Simulation summary

When the (001) surface of CsAgTe in Pmma is calculated with r2SCAN, the ionization potential is 3.59 eV.

We ran r2SCAN on the (010) surface of Si3P4 in Pmn21 and found that its ionization potential is 5.45 eV.

We ran r2SCAN+rVV10 on the (010) surface plane of orthorhombic Ca3AsN and found that its ionization potential is 2.10 eV.

When the (0001) surface plane of rhombohedral O8 Pa3 Tl1 in R-3m is calculated with r2SCAN+rVV10, the ionization potential is 5.39 eV.

We ran r2SCAN+rVV10 on the (010) surface of Ca3TeSe2 in Pmmn and found that its ionization potential is 4.60 eV.

We ran r2SCAN+rVV10 on the (0001) surface plane of trigonal Al2 Te3 in P-3m1 and found that its ionization potential is 5.10 eV.

We ran r2SCAN+rVV10 on the (102) surface of AgCuIn2Te4 in I-42m and found that its ionization potential is 5.04 eV.

When the (110) surface plane of orthorhombic Al2 La1 N3 in Cmc21 is calculated with r2SCAN, the ionization potential is 3.35 eV.

We ran r2SCAN on the (111) surface plane of cubic Cs2 I6 Si1 in Fm-3m and found that its ionization potential is 5.62 eV.

When the (001) surface plane of tetragonal Cl1 O4 Sc1 W1 in P4/nmm is calculated with r2SCAN, the ionization potential is 8.57 eV.

We ran r2SCAN on the (10-1) surface plane of triclinic B4 La2 O9 in P-1 and found that its ionization potential is 7.10 eV.

In experiments on SiO2 (amorphous), the ionisation energy is 9.4 eV. When the (10-1) surface plane of moganite (SiO2) is calculated with r2SCAN, the ionization potential is 7.58 eV.

In the lab, Bi1 I1 S1 (Pnma) shows an ionisation energy of 6.1 eV (approximate, BiOI contamination on sample surface). When the (0001) surface plane of trigonal Bi1 I1 S1 in P-3m1 is calculated with r2SCAN+rVV10, the ionization potential is 6.07 eV.

When the (110) surface of RbBaBiTeO6 in F-43m is calculated with r2SCAN+rVV10, the ionization potential is 5.72 eV.

We ran r2SCAN on the (010) surface plane of orthorhombic Li1 N3 Ti2 in Fddd and found that its ionization potential is 4.60 eV.

We ran r2SCAN+U on the (001) surface plane of orthorhombic Cr1 O4 Rb2 in Pnma (nonmagnetic calculation) and found that its ionization potential is 5.47 eV.

We ran r2SCAN+rVV10 on the (010) surface plane of monoclinic C2 Cs2 O4 in P21/c and found that its ionization potential is 4.37 eV.

When the (001) surface plane of orthorhombic B2 Ba2 Ca1 N4 in Cmmm is calculated with r2SCAN+rVV10, the ionization potential is 3.63 eV.

When the (010) surface plane of monoclinic C3 Sr2 in C2/m is calculated with r2SCAN+rVV10, the ionization potential is 2.76 eV.

When the (110) surface plane of tetragonal Al1 La1 O6 Sr1 Ti1 in P4mm is calculated with r2SCAN, the ionization potential is 6.38 eV.

When the (401) surface plane of monoclinic La6 O10 in C2/m is calculated with r2SCAN, the ionization potential is 5.26 eV.

We ran r2SCAN+rVV10 on the (10-1) surface plane of monoclinic SrC2 and found that its ionization potential is 4.97 eV.

We ran r2SCAN+rVV10 on the (001) surface plane of orthorhombic Ga3 Se1 Te2 in Cmcm and found that its ionization potential is 5.29 eV.

When the (100) surface plane of monoclinic Ca1 Ge4 O9 in C2 is calculated with r2SCAN, the ionization potential is 7.42 eV.